Calculated properties

Calculations on monoclinic WO3 (space group P21/c) (+2% uniaxial strain along [010]) with PET-MAD-S 1.6 (machine-learned potential) yield a lowest optical phonon frequency at Γ (imaginary shown as negative) of 32.38 1/cm.

Calculations on Zn2Cd2STe3 (space group Pm) with Stillinger-Weber (force field) yield a lowest optical phonon frequency at Γ (imaginary shown as negative) of 52.26 1/cm.